Computed values

Crystal, System, Method, Remark, Number of itinerant carriers in the host bands per dopant
anatase TiO2 (I41/amd) with Ce on 6.25% of the Ti sites (1.8×10²¹ cm⁻³), "periodic array of neutral dopants, at the undoped r2SCAN lattice, no spin-orbit coupling", r2SCAN, not checked against measurements, 0.00
"hexagonal MoS2 (2H, P63/mmc) with 6.25% Te occupancy of the S site (2.3×10²¹ Te atoms/cm³)", "non-SOC calculation, bulk layered phase, ordered array of charge-neutral dopants, undoped lattice constants from r2SCAN+rVV10", TASK on r2SCAN+rVV10 geometries, not checked against measurements, 0.00
F-43m GaAs host with aluminum incorporated at 3.12% of the gallium lattice positions (6.9×10²⁰ cm⁻³), "neutral dopants in a periodic supercell, undoped r2SCAN lattice parameters, without SOC", r2SCAN, not checked against measurements, 0.00